First-principles data

Crystal; System; Functional; Remark; Reactant E_ad (negative for exothermic adsorption) [eV]
(101) face of α-cristobalite (SiO₂) bearing 4.9 single silanols (≡Si–OH) per square nanometre; "reaction O-AlMe(OiPr)* + N2H4 → O-Al(OiPr)(NHNH2)* + CH4 (co-reactant's ligand exchange; following O-H* + AlMe2(OiPr) → O-AlMe(OiPr)* + CH4; the grafted Al is bonded to one O and one OH of the surface), cell area 1.63 nm²"; rev-vdW-DF2//r²SCAN+rVV10; "not checked against measurements; includes a rearrangement of the surface"; -0.93